First-principles data

Crystal	Symmetry	Case	experiment	Method	Remark	Result
Zr2VCo3	R-3m	-	-	HSE12s	-	bulk elastic modulus 183 GPa
Hf5MoRu4(101) slab	#123	d_slab = 6.3 Å	-	DFT (PBEsol)	-	surface energy σ 2.98 J/m2
Ta2BSe2	#166	atomically thin sheet, 3-layer	-	TASK	-	density of states within about 0.2 eV of the Fermi energy 0.272 states/eV per atom
Al3NP2	#44	substitutional O on the N site (O_N), 1 of 9 replaced	-	HSE06 hybrid DFT	doubtful: it includes the strain energy of another functional's geometry	substitution energy E_sub -1.68 eV
MoTe2	P-6m2	sheet, 4 layers	MoTe2 (P63/mmc): ionisation energy = 4.9 eV ((0001) face, photoemission)	r2SCAN+rVV10	-	valence band maximum below the vacuum level 5.05 eV
Cr3Si-type Mo3Sn	-	substitutional Na on the Sn site (Na_Sn), 1 of 8 replaced	-	r2SCAN meta-GGA	-	density of states within about 0.4 eV of the Fermi energy 0.538 states/eV per atom
Cs2TiClBr5(100) slab	#107	d_slab = 7.5 Å	-	HSE06 hybrid DFT	-	surface energy σ 0.07 J/m2
Ir3Rh2(110) slab	#139	d_slab = 3.8 Å	-	r2SCAN+SOC	-	density of states within about 0.2 eV of the Fermi energy 1.779 states/eV per atom
BaPtIn5	#123	neutral Ba-site vacancy (V_Ba), 28-site supercell	-	r2SCAN meta-GGA	-	average displacement of first-nearest-neighbor atoms away from the defect site -0.211 Å; maximum change in position of a host atom 0.344 Å
LiH2N	-	substitutional Ni on the Li site (Ni_Li) in a sheet, 25% Ni substitution	-	MS2	-	cell spin magnetic moment 1 μB; largest single-site spin moment (m_max) 1.001 μB
HfSnS4	#74	substitutional Al on the Hf site (Al_Hf), 1 of 4 replaced	-	r2SCAN meta-GGA	-	a-axis lattice constant 7.111 Å; cell length b 7.400 Å; c lattice constant 10.45 Å; ⟨d_NN⟩ (dopant site, 6-fold coordination) 2.445 Å; change in cell volume per atom -2.390 %
MgCd2CuO4	#65	-	-	SevenNet-0 (machine-learned potential)	-	volume 12.2 Å^3/atom
Fe4CoNi3B4	#38	neutral antisite B on the Fe sublattice (B_Fe) (next to 4 B, 1 Co, 3 Fe and 7 Ni), 36-site supercell	-	PBEsol+DMFT	-	largest screened d-shell local moment in the paramagnetic phase 1.192 μB; largest instantaneous d-shell magnetic moment 2.069 μB
Pd6Au5Al	#71	neutral Pd-site vacancy (V_Pd) (next to 2 Al, 6 Au and 5 Pd), 24-atom simulation cell, with respect to the elemental phases	-	r2SCAN+SOC	doubtful: it includes the strain energy of another functional's geometry	formation energy E_f 1.21 eV
La6Rh2CoAu	#146	substitutional Pt on the Rh site (Pt_Rh) (next to 1 Au and 6 La), 1 of 8 replaced	-	r2SCAN meta-GGA	-	a-axis lattice constant 7.179 Å; c lattice constant 19.98 Å; ⟨d_NN⟩ (dopant site, 7-fold coordination) 2.995 Å; change in cell volume per atom 0.289 %
Sn3Ge2	#5	substitutional In on the Sn site (In_Sn) (site 1 of 6), 1 of 18 replaced	-	r2SCAN meta-GGA	-	substitution energy E_sub 0.15 eV
SrHgO2	R-3m	-	-	vdW-DF-C09	doubtful: it includes the strain energy of another functional's geometry	enthalpy of formation -1.91 eV atom⁻¹
La2ZnPtO6	#148	neutral La-site vacancy (V_La), 30-site supercell	-	HSE06 hybrid DFT	-	largest single-site spin moment (m_max) 0.610 μB
YAuAgAl	F-43m	neutral Y-on-Au antisite, 32-atom cell, from the pure elements	-	TPSS	doubtful: it includes the strain energy of another functional's geometry	formation energy E_f 2.00 eV
V2Mo2Al3(0001) slab	#166	d_slab = 6.1 Å	-	PBEsol+SOC	-	density of states within about 0.2 eV of the Fermi energy 0.968 states/eV per atom
Sc3Rh2In3	P-62m	(10-10) surface, 12.8 Å film	-	PET-OMAD-S (machine-learned potential)	-	surface energy σ 1.56 J/m2
Fr2KYBr6(110) slab	#225	d_slab = 8.2 Å	-	r2SCAN meta-GGA	-	surface energy σ 0.14 J/m2
CaCuPtO4	#74	neutral Pt-site vacancy (V_Pt), 28-site supercell	-	DFT (PBEsol)	doubtful: the moment doesn't fit the electron count, so bands are partly filled on this k-mesh	cell spin magnetic moment 1.17 μB; largest single-site spin moment (m_max) 0.155 μB
c-boron nitride	-	neutral B-site vacancy (V_B), 54-site supercell	-	DFT (PBEsol)	-	cell spin magnetic moment 1.073 μB; largest single-site spin moment (m_max) 0.162 μB